Simulation summary

When Ca2WReO6 (Fm-3m) is calculated with SCAN (remark: doubtful: it includes the strain energy of another functional's geometry), the E_form is -2.29 eV per atom.